DFT results

The band of the antisymmetric deformation of CH3 bonded to Si (6 modes per cell) at the reacting site after the step Hf-O-H* + SiMe3(NMe2) → Hf-O-SiMe3* + HNMe2 (earlier: HfCl4 binds at O-H and loses Cl as HCl, then H2O replaces the grafted group's Cl with OH, releasing HCl (three times)) on alpha-cristobalite SiO$_{2}$ (101) surface carrying 4.9 × 10¹⁴ single silanols/cm² (1.6 nm² cell) was studied in r2SCAN+rVV10 (remark: not checked against measurements; the product may have lower forms), where its infrared intensity I$_{⊥}$ (per cell, field perpendicular to the surface plane) equals 3.0 km/mol.
Within DFT (PBEsol), the band of the bend of SiH bonded to Ge and two Si (2 modes per cell) beside the reacting site before the step PH3(g) → PH2* + H* (at two bonded surface atoms (bare Ge and bare Ge)) on otherwise H-passivated (110) surface of Si (1.3 nm² cell) (remark: not checked against measurements; rough, from few k-points) is found to have an infrared intensity per cell, sum of the two in-plane polarizations of 450 km/mol.